According to r2SCAN+rVV10//rev-vdW-DF2, the reaction SiOC(CH3)(CHC(CH3)(O))* → acac* + Si* on Cu(111) (acac: acetylacetonate) (remark: the same calculation in rev-vdW-DF2 missed its lab check) has an activation energy (Ea) relative to the adsorbed reactant state of 0.71 eV.

At the HSE06-D3//r2SCAN+rVV10 level, atomic O adsorbed on GaAs(100)-(2×2), ending in As dimers with one H each (coverage 0.78 per nm², reacted: OH (with H from the surface, on As)) (remark: not checked against measurements; other products may be lower) shows a reaction energy for chemisorption from the gas, with reaction at the surface (negative = exothermic) of -4.82 eV.

At the r2SCAN with half a core hole level, an O atom (of a hydroxyl; neighbours In at 2.19 Å (which has 5 O), In at 2.48 Å (6 O), In at 2.56 Å (6 O); H at 0.969 Å; 0.97 Å from the defect) at interstitial H (charge +1; as a hydroxyl; nearest metals Zn at 2.3 Å, Zn at 2.5 Å, In at 2.6 Å, Zn at 2.9 Å and In at 2.9 Å) in amorphous In-Zn mixed oxide with a molar In-to-Zn ratio of 1:1 (remark: such values missed their lab check; a learned potential made the glass) shows an O K-edge XAS onset shift vs. the same atom in the defect-free structure of 2.20 eV and a ΔE_centroid (O K-edge XAS, relative to the same atom without the defect) of 1.65 eV.

At the B3LYP-D4/C-PCM level, the aqueous cleavage of the Si-Sn bond of SiH3-SnH3 (a cluster model of SiGeSn) by HF (3 further explicit waters, etchant at 1 mol/L, associative path) (remark: this method missed its lab check; rough, as its top isn't a saddle) shows an increase in Gibbs energy at 25 °C across the pair of points setting the barrier in ωB97M-V of 85.1 kJ mol⁻¹.

At the rev-vdW-DF2 level, the surface reaction CH2CH_ads → CH2_ads + CH_ads over Mo(321) (remark: the barrier may be too low, as DFT didn't follow the whole path) shows a length of the breaking C-C bond at the TS of 2.10 Å, an imaginary frequency of the transition state (magnitude, rigid slab) of 259 cm⁻¹, a Bader charge on the adsorbate in the transition state (net) of -1.40 e and a ΔE_ZPE‡ for the forward reaction of -0.08 eV.

At the r²SCAN level, Al on Ru's site in amorphous Ru50Ti50 (mean over sites) (remark: a learned potential made the glass) shows a QTAIM charge of Al of 0.81 e, a volume of the Bader basin of Al of 11.4 Å3, a magnetic moment of Al of 0.0 μ_B and a NN distance around Al of 2.50 Å.

At the PBE0-D3(BJ)//ωB97X-D3(BJ) level, the bimolecular gas-phase exchange NbF5 + AlH3 → NbHF4 + AlH2F (remark: not checked against measurements) shows an enthalpy of reaction at 298 K of -24.7 kJ mol⁻¹.

At the r²SCAN level, interstitial Zn in diamond cubic Si (Fd-3m) (in its lowest form at each charge) shows a relaxation volume (charge state +1, electron reservoir at the VBM) of 10.2 Å3, a relaxation volume (charge state +1, electron reservoir at the CBM) of 7.4 Å3, a ∂E^f/∂ε_biax, (001) plane, tensile ε > 0, q = +1, EF = VBM of -78 meV/% and a slope of defect formation energy vs. tensile strain, uniaxial stress along [110], charge +1, Fermi level at the valence band edge of -37 meV/%.